{"compound": "ordered Hf0.5Zr0.5O2", "space_group": "Pc", "system": "Zn_Hf center, polar orthorhombic phase, Hf and Zr in alternate (001) planes, charge -1, spin 1/2, about C1 symmetry, nucleus: O with 2 Hf at 2.02 to 2.22 Å and 1 Zr at 2.17 Å, 2.59 Å from the atom with the most spin", "method": "HSE06 hybrid DFT", "remark": "this charge is never the stable one", "principal ¹⁷O hyperfine value (smallest in size) [MHz]": -1.28, "principal ¹⁷O hyperfine value (middle in size) [MHz]": -1.53, "principal ¹⁷O hyperfine value (largest in size) [MHz]": -39.5, "core-polarization part of the isotropic ¹⁷O hyperfine coupling [MHz]": 10.7}
{"compound": "α-quartz SiO2", "space_group": "P3221", "system": "N on O's site next to interstitial Na, charge +1, spin 1/2, about C1 symmetry, nucleus: O with 2 Si at 1.60 to 1.62 Å, 2.68 Å from the atom with the most spin", "method": "HSE06 hybrid DFT", "principal ¹⁷O hyperfine value (smallest in size) [MHz]": 4.65, "principal ¹⁷O hyperfine value (middle in size) [MHz]": 4.66, "principal ¹⁷O hyperfine value (largest in size) [MHz]": -16.4, "core-polarization part of the isotropic ¹⁷O hyperfine coupling [MHz]": 5.62}
{"compound": "baddeleyite (ZrO2)", "system": "Pb_Zr center, charge -1, spin 1/2, about C1 symmetry, nucleus: O with 3 Zr at 2.10 to 2.22 Å and 1 Pb at 2.43 Å, 2.43 Å from the atom with the most spin", "method": "HSE06 hybrid DFT", "remark": "this charge is never the stable one", "principal ¹⁷O hyperfine value (smallest in size) [MHz]": -30.2, "principal ¹⁷O hyperfine value (middle in size) [MHz]": -30.3, "principal ¹⁷O hyperfine value (largest in size) [MHz]": -53.5, "core-polarization part of the isotropic ¹⁷O hyperfine coupling [MHz]": 5.91}
{"compound": "HfO2", "space_group": "Pca2_1", "system": "Si_Hf–O_i, charge +1, spin 1/2, about C1 symmetry, nucleus: O with 1 O at 1.31 Å, 1 Si at 1.81 Å and 1 Hf at 2.87 Å, part of the defect and with the most spin", "method": "HSE06 hybrid DFT", "remark": "the electron may be partly the host's own", "principal ¹⁷O hyperfine value (smallest in size) [MHz]": 44.6, "principal ¹⁷O hyperfine value (middle in size) [MHz]": 47.6, "principal ¹⁷O hyperfine value (largest in size) [MHz]": -258, "core-polarization part of the isotropic ¹⁷O hyperfine coupling [MHz]": 84.8}